First-principles data

compound, space group, measured, theory, remark, net magnetization [μB/atom]
VOF2, P3_121, -, PBE, -, 0.00
Tl3Bi2Mn2Cl13, Cm, -, r2SCAN, -, 0.00
Tm(OH)3, Cc, -, optB86b-vdW, 4f moments left out, 0.00
FeF2, P-3m1, "FeF2 (amorphous): saturation moment per atom = 1.3 μB (film, approximate; saturated at high field, below 21 K, magnetization)", r2SCAN+rVV10, -, 0.00